Calculated properties

Compound & Case & Theory & d(P–Ge) at the TS (bond formed) [Å] & d(H–Ge) at the TS (bond formed) [Å] & Transition-state interatomic distance of the P–H bond broken in the reaction [Å] & Lower bound on the imaginary frequency of the transition state [cm^-1] \\
\hline
clean Ge(111)-(2×2) adatom reconstruction & reaction PH3(g) → PH2* + H* (dissociative adsorption; PH2 goes to the Ge rest atom and H to the Ge adatom) at an adatom and the nearest rest atom (bare Ge and bare Ge), cell cross-section 1.66 nm² parallel to the surface & r²SCAN+rVV10 & 2.42 & 1.84 & 1.71 & 528 \\